Computed values

Formula & Space group & Theory & Formation energy [eV/atom] \\
\hline
Cs8I4Br3 & C2/m, #12 & r2SCAN+rVV10 & -1.72 \\
intermetallic BaSrIr & P21/m, #11 & r2SCAN+rVV10 & -0.20 \\
La2AlGe & Amm2 & r2SCAN & -0.75 \\
D022 VNi3 & I4/mmm & r2SCAN0 & 0.00 \\
calcium nitride (Ca8N5) & F-43m, #216 & r2SCAN & -0.90 \\
cesium uranium sulfide (CsUS2) & R-3m, #166 & r2SCAN+rVV10 & -1.77 \\
Np(HPO3)2 & P-3m1 & r2SCAN+rVV10 & -2.27 \\
Sm4GaSbS9 & Aea2 & r2SCAN0 & -1.90 \\